First-principles data

Calculations on InGa2As3 (space group #186) with SevenNet-l3i5+D3(BJ) (machine-learned potential) yield a bulk modulus of 56 GPa.
With PET-MAD-S 1.6 (machine-learned potential), we obtain for Sn2SbI (space group #123) a bulk modulus of 36 GPa.
With PET-OMat-S (machine-learned potential), we obtain for W3Ta5 (space group #35) a bulk modulus of 218 GPa.
Calculations on Cs2CdHgF6 (space group Fm-3m) with PBE yield a bulk modulus of 51 GPa.
With PET-OMat-S (machine-learned potential), we obtain for PdCoNi2 (space group P-6m2) a bulk modulus of 189 GPa.
With SevenNet-l3i5 (machine-learned potential), we obtain for K2TaNbSe6 (space group #123) a bulk modulus of 60 GPa.
With PBEsol, we obtain for fcc lanthanum (space group #225) a bulk modulus of 28 GPa. In the lab, it shows a bulk modulus of 24.8 GPa (fcc).
Calculations on Ge7C (space group #146) with GFN1-xTB (tight binding) yield a bulk modulus of 73 GPa.
Calculations on FeCoPtNi (space group #47) with PET-OMat-S (machine-learned potential) yield a bulk modulus of 178 GPa.
With PBEsol, we obtain for Mn3Pt (space group #221) (remark: not the ground state) a bulk modulus of 293 GPa.
With PET-OMat-S (machine-learned potential), we obtain for Ag5CuSn2 (space group #6) a bulk modulus of 75 GPa.
With PBEsol, we obtain for CsCl-type TiRu a bulk modulus of 234 GPa.